First-principles data

* orthorhombic vanadium tungsten silicide VW₂Si₆ (space group C222, no. 21), neutral point defect Cᵢ, vs. pure elements, 36 atoms/cell: r²SCAN+SOC defect formation energy 4.46 eV
* orthorhombic hafnium platinum germanide HfPtGe (space group Pnma, no. 62), neutral point defect Hᵢ, vs. pure elements, 24 atoms/cell: HSE06 (remark: doubtful: it includes the strain energy of another functional's geometry) defect formation energy 0.60 eV
* orthorhombic molybdenum platinum silicide Mo₁₂PtSi₃ (space group Pmmm, no. 47), neutral point defect V_Mo (site 4 of 5), vs. pure elements, 32 atoms/cell: PET-OMAD-S (machine-learned potential) defect formation energy 2.54 eV
* hexagonal ZrSSe (space group P6₃mc, no. 186), neutral point defect V_Se, vs. pure elements, 24 atoms/cell: LDA (remark: doubtful: it includes the strain energy of another functional's geometry) defect formation energy 3.52 eV
* Mo7Ag (space group C2/m), neutral Mo-on-Ag antisite, 32-atom cell, Ag-rich: BEEF-vdW (remark: doubtful: it includes the strain energy of another functional's geometry) defect formation energy -2.57 eV
* rhombohedral magnesium vanadium fluoride MgVF₆ (space group R3̄, no. 148), neutral vanadium on the Mg site, vs. pure elements, 32 atoms/cell: r²SCAN (remark: doubtful: the run may have ended in a false, metastable or unconverged electronic or spin state) defect formation energy 0.38 eV
* CaTcF6 (space group Fm-3m), neutral Tc vacancy, 32-atom cell, from the pure elements: mBEEF (remark: doubtful: it includes the strain energy of another functional's geometry) defect formation energy 12.73 eV
* cubic Cu₇Zn intermetallic (space group Fm3̄m, no. 225), neutral point defect V_Cu (next to 10 Cu and 2 Zn), 32-atom host supercell, Cu-rich regime: vdW-DF (remark: doubtful: it includes the strain energy of another functional's geometry) defect formation energy 0.60 eV
* tetragonal calcium nickel gold nitride Ca₂NiAuN (space group P4/mmm, no. 123), neutral point defect Au_Ni, vs. pure elements, 30 atoms/cell: LDA (remark: doubtful: it includes the strain energy of another functional's geometry) defect formation energy 0.72 eV
* rhombohedral Re₃HfS₄Te₄ (space group R3m, no. 160), neutral point defect Hfᵢ, vs. pure elements, 24 atoms/cell: TM (remark: doubtful: it includes the strain energy of another functional's geometry) defect formation energy 0.10 eV
* Sr2ZrTiO6 (space group C2/m), neutral Ti-on-Zr antisite, 40-atom cell, from the pure elements: OFR2 (remark: doubtful: it includes the strain energy of another functional's geometry) defect formation energy 0.78 eV
* triclinic Sn₅Cd₄GeO₁₆ (space group P1̄, no. 2), neutral point defect Snᵢ, vs. pure elements, 26 atoms/cell: LDA (remark: doubtful: it includes the strain energy of another functional's geometry) defect formation energy -0.08 eV
* tetragonal Sr₂Pd₃AgBi₄ intermetallic (space group P4̄m2, no. 115), neutral point defect Pd_Bi (site 3 of 3), vs. pure elements, 30 atoms/cell: PBEsol defect formation energy 1.53 eV
* tetragonal cesium gold bromide Cs₂AuBr₇ (space group I4/mmm, no. 139), neutral point defect Brᵢ, vs. pure elements, 30 atoms/cell: PET-OMat-S (machine-learned potential) (remark: doubtful: the cell, or its vacuum, may be too small for this result) defect formation energy 0.38 eV
* La2Pt3AuSi4 (space group P-4m2), neutral Pt-on-Si antisite (site 1 of 3), 30-atom cell, from the pure elements: PBEsol defect formation energy 1.57 eV
* trigonal Ti₂NbRu₆Al₃ intermetallic (space group P3̄m1, no. 164), neutral point defect Nb_Ru (next to 4 Al, 3 Nb and 1 Ti), vs. pure elements, 36 atoms/cell: r²SCAN+SOC (remark: doubtful: it includes the strain energy of another functional's geometry) defect formation energy 1.76 eV
* hexagonal Ti₂Al intermetallic (space group P6̄2m, no. 189), neutral point defect V_Al, 36-atom host supercell, Al-rich regime: SevenNet-l3i5 (machine-learned potential) defect formation energy 2.36 eV
* trigonal cesium mercury bismuth fluoride CsHgBiF₆ (space group P312, no. 149), neutral point defect V_F, vs. pure elements, 27 atoms/cell: SevenNet-l3i5 (machine-learned potential) defect formation energy 2.94 eV
* hexagonal Cu₆ZnGa intermetallic (space group P6̄m2, no. 187), neutral point defect V_Cu (site 2 of 2), vs. pure elements, 24 atoms/cell: MACE-MPA-0 (machine-learned potential) defect formation energy 0.80 eV
* Hf2Ti4In3 (space group C2/m), neutral O interstitial, 27-atom cell, from the pure elements: MACE-MPA-0 (machine-learned potential) defect formation energy -4.83 eV
* rhombohedral AuCa₂O₂Br (space group R3̄m, no. 166), neutral point defect V_Au, vs. pure elements, 24 atoms/cell: PBEsol defect formation energy 2.15 eV
* hexagonal AuHf₄GeN₂ (space group P6̄m2, no. 187), neutral point defect V_Au, vs. pure elements, 32 atoms/cell: HSE06 (remark: doubtful: it includes the strain energy of another functional's geometry) defect formation energy 2.46 eV
* Ga4P3Sb (space group R3m), neutral Ga-on-P antisite (site 2 of 3), 32-atom cell, from the pure elements: MS0 (remark: doubtful: it includes the strain energy of another functional's geometry) defect formation energy 2.12 eV
* Ti2Ge (space group P4/nmm), neutral Ti interstitial, 24-atom cell, Ti-rich: LDA (remark: doubtful: it includes the strain energy of another functional's geometry) defect formation energy 2.18 eV